DFT results

* Si(111) with a Ge(111) overlayer: r2SCAN+rVV10 with HSE06 band edges (remark: not checked against measurements) band offset VBM(Ge) − VBM(Si) 0.86 eV, band offset CBM(Ge) − CBM(Si) 0.42 eV; vs measured: the interface of Si with Ge: valence band offset 0.2 eV (Ge's edge is the higher, (111) face, probably less accurate; Ge vacuum-deposited on cleaved Si(111) 2x1, UPS), conduction band offset 0.05 eV (in size, (001) face, Ge deposited by CVD on (001) Si, probably not pseudomorphic, reverse-bias capacitance)
* BP(110) with a Rb$_2$PtC$_2$(10$\bar{1}$0) overlayer: r2SCAN+rVV10 with HSE06 band edges band offset VBM(Rb$_2$PtC$_2$) − VBM(BP) 1.21 eV, band offset CBM(Rb$_2$PtC$_2$) − CBM(BP) 0.75 eV
* Fd-3m La2Zr2O7(110) on F-43m HfPdSn(110): r2SCAN+rVV10 with HSE06 band edges band offset VBM(La$_2$Zr$_2$O$_7$) − VBM(HfPdSn) -3.58 eV, band offset CBM(La$_2$Zr$_2$O$_7$) − CBM(HfPdSn) 1.38 eV
* ZnSe(100) with an AlInP$_2$(001) [zincblende (100)] overlayer, lattice match 2: r2SCAN+rVV10 (remark: not checked against measurements) band offset VBM(AlInP$_2$) − VBM(ZnSe) -0.15 eV, band offset CBM(AlInP$_2$) − CBM(ZnSe) -0.12 eV
* F-43m CuCl(110) on Fm-3m MgO(100): r2SCAN+rVV10 with HSE06 band edges band offset VBM(CuCl) − VBM(MgO) 0.47 eV, band offset CBM(CuCl) − CBM(MgO) -3.86 eV
* InAs(111)A with an AlSb(111)B overlayer, lattice match 4: r2SCAN+rVV10 (remark: not checked against measurements) band offset VBM(AlSb) − VBM(InAs) 0.27 eV, band offset CBM(AlSb) − CBM(InAs) 1.50 eV; vs measured: the interface of AlSb with InAs: conduction band offset 1.3 eV (AlSb's edge is the higher); the interface of InAs with AlSb: valence band offset 0.11 eV (AlSb's edge is the higher, 300 K)
* rhombohedral BaTiO$_3$(11$\bar{2}$0) with a Cu$_3$VSe$_4$(110) overlayer: r2SCAN+rVV10 with HSE06 band edges band offset VBM(Cu$_3$VSe$_4$) − VBM(BaTiO$_3$) 2.17 eV, band offset CBM(Cu$_3$VSe$_4$) − CBM(BaTiO$_3$) 0.20 eV
* CaHBr(001) with an ErNiSb(100) overlayer: r2SCAN+rVV10 with HSE06 band edges (remark: 4f levels left out) band offset VBM(ErNiSb) − VBM(CaHBr) 4.21 eV, band offset CBM(ErNiSb) − CBM(CaHBr) -0.54 eV
* Ca$_3$GeO(110) with a Nd$_2$O$_2$Se(0001) overlayer: r2SCAN+rVV10 with HSE06 band edges (remark: 4f levels left out) band offset VBM(Nd$_2$O$_2$Se) − VBM(Ca$_3$GeO) -2.57 eV, band offset CBM(Nd$_2$O$_2$Se) − CBM(Ca$_3$GeO) -0.20 eV
* CsS(010) with an ε-GaSe(0001) overlayer: r2SCAN+rVV10 with HSE06 band edges band offset VBM(GaSe) − VBM(CsS) -0.75 eV, band offset CBM(GaSe) − CBM(CsS) -1.67 eV
* orthorhombic perovskite BaTiO$_3$(100) with a RbF(100) overlayer: r2SCAN+rVV10 with HSE06 band edges band offset VBM(RbF) − VBM(BaTiO$_3$) -2.55 eV, band offset CBM(RbF) − CBM(BaTiO$_3$) 1.68 eV
* ZrS$_2$(0001) with a RbIO$_3$(11$\bar{2}$0) overlayer: r2SCAN+rVV10 with HSE06 band edges band offset VBM(RbIO$_3$) − VBM(ZrS$_2$) 0.25 eV, band offset CBM(RbIO$_3$) − CBM(ZrS$_2$) 2.17 eV
* I-42d CdSnAs2(100) on P-4m2 InGaSb2(001) [zincblende (100)], fit 3: r2SCAN+rVV10 with dielectric-dependent hybrid r2SCAN band edges (remark: not checked against measurements) band offset VBM(CdSnAs$_2$) − VBM(InGaSb$_2$) -0.45 eV, band offset CBM(CdSnAs$_2$) − CBM(InGaSb$_2$) -0.32 eV
* GaAs(110) with an YScO$_3$(001) overlayer: r2SCAN+rVV10 with HSE06 band edges band offset VBM(YScO$_3$) − VBM(GaAs) -2.54 eV, band offset CBM(YScO$_3$) − CBM(GaAs) 2.46 eV
* GaSb(110) with a RbHoSe$_2$(10$\bar{1}$4) overlayer: r2SCAN+rVV10 with HSE06 band edges (remark: 4f levels left out) band offset VBM(RbHoSe$_2$) − VBM(GaSb) -1.46 eV, band offset CBM(RbHoSe$_2$) − CBM(GaSb) 0.49 eV
* F-43m ZnSe(110) on F-43m GaAs(110): r2SCAN+rVV10 with HSE06 band edges band offset VBM(ZnSe) − VBM(GaAs) -1.01 eV, band offset CBM(ZnSe) − CBM(GaAs) 0.02 eV; vs measured: the interface of GaAs with ZnSe: valence band offset 0.96 eV (in size, (110) face, ZnSe grown on GaAs at 300 C, XPS), conduction band offset 0.05 eV (in size, crystalline ZnSe on GaAs(100), photoemission)